[PBEsol+DMFT] Ca₂RhAgN (space group P4/mmm, #123), neutral silver-on-rhodium antisite defect, 30-site supercell: long-time d-shell moment in the paramagnet (maximum over sites) = 0.118 Bohr magnetons, instantaneous d-shell moment (maximum over sites) = 1.185 Bohr magnetons